{"formula": "orthorhombic osmium diboride(100) slab", "sg": "Pmmn", "case": "4.3 Å film", "xc": "MS2", "work function [eV]": 5.01}
{"formula": "PdNiSi2(010) slab", "sg": "P21/m", "case": "6.8 Å film", "xc": "DFT-PBE", "average nearest-neighbor distance ⟨d_NN⟩ [angstrom]": 2.290, "film thickness (nucleus to nucleus) [angstrom]": 4.985, "minimum interatomic distance [angstrom]": 2.214}